Compound  Symmetry  System  Theory  Remark  Result
sodium hydrosulfide  No. 11  (100) surface, 11.3 Å film  DFT-HSE06  -  calculated band-gap energy 4.01 eV
alpha-zirconium nitride bromide  -  neutral bromine monovacancy, 24-atom cell  DFT (LDA)  doubtful  total spin moment per cell 0.000 μ_B; highest spin magnetic moment among all atomic sites 0.000 μ_B
W4Se5Te3  Cm  -  rVV10  -  unit-cell edge length a 27.95 Å; cell parameter along the b axis 3.440 Å; c lattice constant 5.953 Å
C3 Hf1 Ta2  No. 139  (001) surface, 20.2 Å film  DFT-PBEsol  -  γ_surf 1.89 J m-2
PdZn3  P-6m2  -  DFT (LDA)  -  density of states N(E) averaged over approximately EF ± 0.4 eV 0.359 states/eV per atom
BaS  -  (110) film, about 11 Å thick  DFT-PBE  -  valence band maximum below the vacuum level 3.69 eV
CdMg3SeS3  Pmm2  -  DFT-PBEsol  -  modulus of rigidity (Hill average) 17.26 GPa; Young's modulus (Voigt–Reuss–Hill average) 46.95 GPa; highest Gamma-point phonon wavenumber of the calculated cell 349.2 cm⁻¹; νH 0.361; polycrystalline longitudinal elastic wave velocity vl 5.025 km s⁻¹; transverse sound velocity vt of the polycrystalline aggregate 2.346 km s⁻¹
Ag3 Ni2  -  (100) surface slab, about 8 Å thick, with Mg for the outermost Ag  DFT-PBE  -  workfunction 3.38 eV
Sn5Ge11  Pmm2  Sb substituting for Sn (site 1 of 3), 1 in 10  DFT-PBEsol  -  density of states N(E) averaged over approximately EF ± 0.4 eV 0.129 states/eV per atom
As1 In4 P2 Sb1  No. 8  (010) surface, 6.4 Å film  PET-OMat-S (machine-learned potential)  -  γ_surf 0.46 J m-2
Ba1 Cl1 K3 Se2  No. 123  substitutional sulfur impurity at the chlorine site, 1 in 4  PBEsol+D3  doubtful: it includes the strain energy of another functional's geometry  energy of substitution 2.22 eV
Ge2SbGaTe4Se  P3m1  -  rVV10  -  density 5.915 g/cm^3; nearest-neighbor distance averaged over all atoms 2.928 Å; unit-cell edge length a 4.220 Å; c lattice constant 16.86 Å; average distance between Te and its 3 nearest neighbours 2.954 Å; average distance between Se and its 3 nearest neighbours 2.885 Å
Cd1 Hg1 S4 Zn2  No. 156  -  PET-OMat-S (machine-learned potential)  -  mean atomic volume 23.3 Å^3/atom
Pb2 Se3 Sn1  No. 164  (112̄0) surface, 4.3 Å film  DFT-r2SCAN  -  γ_surf 0.19 J m-2
La5YTa2O14  C2/m  -  WC  doubtful: it includes the strain energy of another functional's geometry  ΔHf -3.40 eV per atom
Cs1 Rb1  No. 221  -  DFT-PBE  -  mean atomic volume 102.6 Å^3/atom
Hf4 O16 Si2 Sn1 Ti1  No. 115  -  MACE-MPA-0 (machine-learned potential)  -  modulus of rigidity (Hill average) 64.22 GPa; Young's modulus (Voigt–Reuss–Hill average) 174.2 GPa; highest Gamma-point phonon wavenumber of the calculated cell 976.1 cm⁻¹; mixing enthalpy with respect to I4̄m2 Hf₂SnSiO₈ and I4̄m2 Hf₂TiSiO₈ 0.929 meV atom⁻¹; νH 0.356; polycrystalline longitudinal elastic wave velocity vl 6.469 km s⁻¹
MnP-type palladium monogermanide  No. 62  (100) surface, 8.8 Å film  DFT-PBE  -  γ_surf 1.24 J m-2
In2SeS  -  P substituting for Se in a sheet, 1 in 9  DFT-r2SCAN  -  unit-cell edge length a 3.971 Å; z_max − z_min of the atomic positions 5.231 Å; average distance from the dopant site to its 3 nearest neighbors 2.504 Å; ΔA_atom/A_atom 0.585 %
β-Ge3N4  P63/m  (0001) surface, 7.7 Å film  PBE0@PBE  -  calculated band-gap energy 2.87 eV
tantalum tetratelluride  No. 124  (100) surface, 13.2 Å film  PET-OMat-S (machine-learned potential)  -  γ_surf 0.03 J m-2
C1 S1 Tl2 V1  No. 187  (112̄0) surface, 6.8 Å film  PW91  -  density of states N(E) averaged over approximately EF ± 0.2 eV 0.496 states/eV per atom; near-EF spin polarization 58.42 %
Cd1 Te2 Zn1  No. 156  substitutional indium impurity at the cadmium site (site 1 of 2), 1 in 8  DFT-HSE06  -  calculated widest band gap in the vicinity of the Fermi level 1.269 eV; calculated energy separation between the highest filled and lowest empty states 0.000 eV
Cd2 Mg1 O4 Zn1  No. 38  -  PBEsol+D3  -  conduction-band effective mass 0.15 mₑ